Formula, Symmetry, System, Method, Remark, Surface energy γ [J/m²]
CoPtNi2, I-4m2, "(100) surface, 9.0 Å film", DFT (r2SCAN), -, 2.30
AlW, P4/nmm, "(100)-oriented surface, slab thickness = 13.0 Å", SOGGA, -, 3.11
RhCoBaGe2, I-4m2, "(100)-oriented surface, slab thickness = 6.1 Å", DFT-PBEsol, -, 1.25
LaCrAs2, R-3m, "(11-20) surface, 8.0 Å film", MACE-MPA-0 (machine-learned potential), -, 0.94
Al2AuTi3, Cmmm, "(100)-oriented surface, slab thickness = 3.9 Å", DFT (r2SCAN), -, 1.87
SnCoHf2, P21/m, "(100)-oriented surface, slab thickness = 10.9 Å", hybrid DFT (HSE06), doubtful: it includes the strain energy of another functional's geometry, 1.40
Rh2V3Ta3, R32, "(10-10)-oriented surface, slab thickness = 4.0 Å", hybrid DFT (HSE06), doubtful: it includes the strain energy of another functional's geometry, 2.97
Cu3Ba2Se2O2, I4/mmm, "(100)-oriented surface, slab thickness = 4.0 Å", DFT-PBEsol, -, 0.70
SnGe2SeTe2, Cm, "(010) surface, 4.2 Å film", PET-OMat-S (machine-learned potential), -, 0.17
PtLa, Fm-3m, "(110)-oriented surface, slab thickness = 12.6 Å", sX-LDA, doubtful: it includes the strain energy of another functional's geometry, 1.13
Mg3VRh4, R-3m, "(10-10) surface, 6.2 Å film", hybrid DFT (HSE06), doubtful: it includes the strain energy of another functional's geometry, 2.02
WSi2O6, C2/c, "(001)-oriented surface, slab thickness = 4.8 Å", DFT (LDA), doubtful: it includes the strain energy of another functional's geometry, 1.76